| formula | system | method | remark | result |
|---|---|---|---|---|
| missing O atom with S added, near the boundary of amorphous Al2O3 on amorphous InGaZn4O7 | within non-crystalline Al2O3, 0.1 Å from interface no. 1 | HISS | one site in one model; a nearby site is lower; a lower state of another sort isn't counted; a lower structure may be missing; the defect moves or rebonds away from this site; its depth differs with its charge; not checked against measurements | energy released on binding a free S atom, with the Fermi level at the valence-band maximum of amorphous InGaZn4O7 8.10 eV |
| an O vacancy with added S near the interface of amorphous ZrO2 on amorphous Al2O3 | 0.1 Å into the amorphous Al2O3 from interface 1 | r²SCAN | one site in one model; includes a wider rearrangement of the stack; a lower structure may be missing; not checked against measurements | sulfur binding energy (positive when bound, relative to the free atom) for a charge-conserving reaction at q = +2 1.51 eV; binding energy with respect to atomic S (positive = exothermic binding) at EF = EV + Eg/2 of amorphous ZrO2 2.66 eV |
| Ga dangling bond with three N back-bonds plus an added S atom near the interface between Si3N4 and the polar faces of GaN | 0.6 Å deep in GaN, interface 1, Ga-face (0001) GaN/Si3N4 | HSE | one site in one model; the site was built around H, so may be tight; a lower structure may be missing; the passivant also bonds to other atoms; its rebonding leaves an atom further out short of a bond; not checked against measurements | sulfur binding energy (positive when bound, relative to the free atom) for a charge-conserving reaction at q = +1 2.13 eV; binding energy with respect to free atomic sulfur for a mid-gap Fermi level in GaN (positive means favourable) 2.13 eV |
| a Si dangling bond (backed by three O) with added S near the interface of SiO2 on Si0.75Ge0.25(001) strained to Si | 3.6 Å into the amorphous SiO2 from interface 2 | r²SCAN | one site in one model; a lower electronic state wasn't relaxed; the site was built around H, so may be tight; a lower structure may be missing; not checked against measurements | sulfur binding energy (positive when bound, relative to the free atom) for a charge-conserving reaction at q = -1 5.41 eV |
| As dangling bond (backed by one As, one Ga and one In) with added S near the interface of Al2O3 on As-terminated In0.5Ga0.5As(001) | top interface Al2O3/In0.5Ga0.5As(001) with As termination, no. 1, 0.9 Å on the In0.5Ga0.5As side | HSE | one site in one model; the carrier is trapped on other atoms nearby; the site was built around H, so may be tight; a lower structure may be missing; the passivant also bonds to other atoms; includes a wider rearrangement of the stack; not checked against measurements | sulfur binding energy (positive when bound, relative to the free atom) for a charge-conserving reaction at q = 0 3.28 eV |
| near-interface Si dangling bond (back bonds to two Si, one O) with S added, HfO2/SiO2 on Si(001) | at a depth of 0.6 Å in Si, measured from interface 1 between its upper (001) face and SiO2 | HISS | one site in one model; the site was built around H, so may be tight; a lower structure may be missing; not checked against measurements | sulfur binding energy (positive when bound, relative to the free atom) for a charge-conserving reaction at q = -1 4.43 eV; binding energy Eb with respect to a free S atom (EF at the Si CBM, Eb > 0 if bound) 4.15 eV |